First-principles data

dimerized Si$_{0.5}$Ge$_{0.5}$(100)-(2×1) with all dimer atoms singly capped by hydrogen, etch step (*Ge)2(*SiH)Ge• + CF4(g) → (*Ge)2(*SiH)GeF + CF3(g) (the dangling bond taking F from CF4), 1.22 nm² cell; RPBE//r²SCAN+rVV10 (remark: r2SCAN+rVV10 missed its lab check on barriers; one random arrangement of the alloy; semilocal DFT tends to lower or remove radicals' barriers); forward barrier from the adsorbed state 1.16 eV; E(TS) − E(separated reactants) 1.34 eV; E(TS) − E(adsorbed products) 0.54 eV; overall E$_a$ (max. rise from any state to a later one, incl. desorption) 1.34 eV
H-terminated Si(100)-(2×1) (one H per dimer atom), one impact of a neutral 50 eV Ar atom, incident at 55° from the normal, on a line that passes 1.74 Å from H 1.4 Å above the top and 0.54 Å from H 1.4 Å above the top, slab at 0 K; r²SCAN molecular dynamics (remark: not checked against measurements; one trajectory, not a mean); Ar kinetic energy after reflection 18.30 eV; final-to-initial energy ratio of scattered Ar 36.6 %; final polar angle of the scattered Ar atom relative to the surface normal 56 deg; angular deflection of the scattered argon from its initial direction 71 deg
amorphous InGaZnO$_4$ surface model (OH coverage = 6.9 nm⁻²), band of the torsion of OH bonded to Ga (one mode per cell) at the reacting site before the step O-H* + SiMe3(NMe2) → O-SiMe3* + HNMe2, 1.2 nm² cell; PBEsol (remark: not checked against measurements; one small patch, and a learned potential made the glass); per-cell infrared absorption intensity for light polarized normal to the surface 0.9 km/mol
sinoite (Si$_2$N$_2$O), cobalt substituting for silicon ($\mathrm{Co_{Si}}$), net spin 6 μB at charge +1 and 5 μB at charge 0; HSE06 (remark: from an extrapolated curve; such barriers missed their lab check, and real ones can be far lower); Marcus barrier height for hole trapping at the defect with charge 0 0.11 eV